According to DFT (r2SCAN), Bi on Zr's site in monoclinic ZrO2 (P21/c) (charge +1) (remark: such values missed their lab check, which had only other elements) has an initial-state Zr 3d BE shift vs. pristine bulk (one atom, 3.4 Å from defect center) of 0.16 eV, an average initial-state Zr 3d core-level shift (CLS, binding-energy scale) from pristine bulk for 3 atoms in the shell 3.5 Å from the defect center, lower in value of the shell's 2 environments of 0.14 eV, an initial-state ΔEB(Zr 3d) w.r.t. perfect crystal (avg. of 2 atoms at r = 3.5 Å from defect center, higher-valued of 2 site types at this r) of 0.20 eV and an initial-state Zr 3d BE shift vs. pristine bulk (one atom, 3.6 Å from defect center) of 0.13 eV.